Calculations on a Ga atom (bonded to 3 O and 1 H; to 4 O without the defect; 1.69 Å from the defect) at an O vacancy holding one H (charge +1; as H on metal; the missing O was bonded to 3 Ga; nearest metals Ga at 1.7 Å, Ga at 1.8 Å, Ga at 2.6 Å, Ga at 3.3 Å and Ga at 3.4 Å) in amorphous Ga-Zn-O with Ga:Zn = 5:1 with r2SCAN (remark: such values missed their lab check; a learned potential made the glass; includes a lasting rearrangement of the glass) yield a quadrupole coupling C_Q of ⁷¹Ga of -21.8 MHz and a field-gradient asymmetry η of 0.87.